DFT results

r²SCAN + T-matrix and Boltzmann transport run on zinc-blende ZnSe in F-43m, interstitial Fe, charge +1, 3 unpaired electrons, no free-carrier scattering, 1e20 defects/cm³ (remark: this method missed its lab check on dopants that give free carriers; the defect's scattering is probably a little low; leaves out scattering by the defect's spin or reorientation) finished: lattice thermal conductivity suppression (1 − κL/κL,0) at room temperature = 27 %, additional thermal resistivity at room temperature = 20 m K/kW
r²SCAN + T-matrix and Boltzmann transport run on β-N4Si3, point defect Fe_i, orientation-averaged, defect charge +2, spin moment 4 μB, concentration 1·10²⁰ cm⁻³, neglecting scattering by free electrons and holes (remark: this method missed its lab check on dopants that give free carriers; the defect's scattering is probably a little low; leaves out scattering by the defect's spin or reorientation; this method makes the pure crystal's conductivity far too high; a defect's relative effect may be much too large; rough, as an atom is too loosely held to be harmonic) finished: lattice thermal conductivity suppression (1 − κL/κL,0) at room temperature = 34 %
PBEsol (partly with r²SCAN force constants) + T-matrix and Boltzmann transport run on cubic In2O3, point defect P_O, q = +3, P relaxed off-site to a vacancy–interstitial-like geometry, no electron–phonon scattering, defect density 1e20 cm⁻³ (remark: the same calculation in r2SCAN missed its lab check on dopants that give free carriers; the defect's scattering is probably a little low) finished: lattice thermal conductivity suppression (1 − κL/κL,0) at room temperature = 49 %, additional thermal resistivity at room temperature = 75 m K/kW
HSE06 (partly with r²SCAN force constants) + T-matrix and Boltzmann transport run on wurtzite OZn in No. 186, point defect Ag_Zn, charge state -1, free-carrier scattering neglected, defect concentration 1 × 10²⁰ cm⁻³, directionally averaged (remark: the same calculation in r2SCAN missed its lab check on dopants that give free carriers; the defect's scattering is probably a little low) finished: lattice thermal conductivity suppression (1 − κL/κL,0) at room temperature = 44 %, additional thermal resistivity at room temperature = 14 m K/kW
PBEsol (partly with r²SCAN force constants) + T-matrix and Boltzmann transport run on zinc-blende AlAs in No. 216, point defect B_As, charge state 0, 2 unpaired spins, defect concentration 1e20 cm⁻³ (remark: the same calculation in r2SCAN missed its lab check; leaves out scattering by the defect's spin or reorientation; rough, as its electronic state depends on the k-points; sensitive to a small gap between the defect's levels) finished: lattice thermal conductivity suppression (1 − κL/κL,0) at room temperature = 64 %, additional thermal resistivity at room temperature = 25 m K/kW
HSE06 (partly with r²SCAN force constants) + T-matrix and Boltzmann transport run on zinc-blende AsGa in No. 216, point defect Co_i, q = +1, S = 2/2, without phonon–carrier scattering, n_def = 1×10²⁰ cm⁻³ (remark: the same calculation in r2SCAN missed its lab check on dopants that give free carriers; the defect's scattering is probably a little low; leaves out scattering by the defect's spin or reorientation) finished: lattice thermal conductivity suppression (1 − κL/κL,0) at room temperature = 22 %, additional thermal resistivity at room temperature = 6.3 m K/kW
HSE06 (partly with r²SCAN force constants) + T-matrix and Boltzmann transport run on rock-salt MgO, point defect P_i, q = -1, n_def = 1 × 10²⁰ cm⁻³, no scattering by free carriers (remark: the same calculation in r2SCAN missed its lab check on dopants that give free carriers; the defect's scattering is probably a little low) finished: lattice thermal conductivity suppression (1 − κL/κL,0) at room temperature = 42 %, additional thermal resistivity at room temperature = 13 m K/kW
HSE06 (partly with r²SCAN force constants) + T-matrix and Boltzmann transport run on zinc-blende Ge0.5Si0.5, point defect Fe_Si, ordered model, q = -2, spin moment 4 μB, without phonon-carrier scattering, n_def = 1×10²⁰ cm⁻³ (remark: the same calculation in r2SCAN missed its lab check on dopants that give free carriers; leaves out scattering by the defect's spin or reorientation; the real, disordered material conducts heat much less well) finished: lattice thermal conductivity suppression (1 − κL/κL,0) at room temperature = 65 %, additional thermal resistivity at room temperature = 14 m K/kW
HSE06 (partly with r²SCAN force constants) + T-matrix and Boltzmann transport run on cubic AsIn in No. 216, point defect Mn_In, q = -1, S = 5/2, without phonon–carrier scattering, n_def = 1×10²⁰ cm⁻³ (remark: the same calculation in r2SCAN missed its lab check on dopants that give free carriers; the defect's scattering is probably a little low; leaves out scattering by the defect's spin or reorientation; the change in the bonds probably reaches beyond the atoms calculated) finished: lattice thermal conductivity suppression (1 − κL/κL,0) at room temperature = 24 %, additional thermal resistivity at room temperature = 12 m K/kW
r²SCAN + T-matrix and Boltzmann transport run on ZnInGaO4 in R3m, Sr on In's site, ordered model, charge -1, no free-carrier scattering, 1e20 defects/cm³, averaged over directions (remark: this method missed its lab check on dopants that give free carriers; the defect's scattering is probably a little low; the real, disordered material conducts heat much less well; probably a little high, from the phonon mesh) finished: lattice thermal conductivity suppression (1 − κL/κL,0) at room temperature = 6.4 %, additional thermal resistivity at room temperature = 2.9 m K/kW
r²SCAN + T-matrix and Boltzmann transport run on α-Al2O3 in No. 167, point defect As_O, charge state 0, 1 unpaired electron, defect density 1e20 cm⁻³, isotropic average (remark: this method missed its lab check; leaves out scattering by the defect's spin or reorientation) finished: lattice thermal conductivity suppression (1 − κL/κL,0) at room temperature = 35 %, additional thermal resistivity at room temperature = 13 m K/kW
HSE06 (partly with r²SCAN force constants) + T-matrix and Boltzmann transport run on sphalerite TeZn, point defect In_Zn, q = +1, n_def = 1 × 10²⁰ cm⁻³, no scattering by free carriers (remark: the same calculation in r2SCAN missed its lab check on dopants that give free carriers; the defect's scattering is probably a little low; the change in the bonds probably reaches beyond the atoms calculated) finished: lattice thermal conductivity suppression (1 − κL/κL,0) at room temperature = 11 %, additional thermal resistivity at room temperature = 7.2 m K/kW